First-principles data

compound; case; theory; remark; common logarithm of the reaction equilibrium constant at 25 °C
aqueous-phase ligand substitution step [MoO4]²⁻ + C2H5NO2 ⇄ [MoO3(C2H3NO2)]²⁻ + H2O; ligand, in any protonation state: acetohydroxamate; r2SCAN-D4/SMD//B3LYP-D4 with 12 explicit outer waters; not checked against measurements, and ωB97M-V/SMD's mean absolute error on binding constants is 1.8 log units; -2.1
the aqueous equilibrium [Ti(OH)4(H2O)2] + HSO3⁻ + H⁺ ⇌ [Ti(SO3)(OH)2(H2O)2] + 2 H2O; ligand, in any protonation state: sulfite; PBE0-D3(BJ)/SMD//B3LYP-D4 with 12 explicit outer waters; not checked against measurements, and ωB97M-V/SMD's mean absolute error on binding constants is 1.8 log units; 8.5
[Ge(OH)5]⁻ + C2H4O2 = [Ge(C2H3O2)(OH)4]⁻ + H2O (aqueous); ligand, in any protonation state: acetate; PBE0-D3(BJ)/SMD//B3LYP-D4 with no outer waters; not checked against measurements, and ωB97M-V/SMD's mean absolute error on binding constants is 8.1 log units; 5.4
ligand-exchange equilibrium [TaO(OH)3(H2O)2] + NH3 ⇌ [TaO(NH3)(OH)3(H2O)] + H2O in water; -; ωB97M-V/C-PCM//B3LYP-D4 with no outer waters; not checked against measurements, and ωB97M-V/SMD's mean absolute error on binding constants is 8.1 log units; 4.3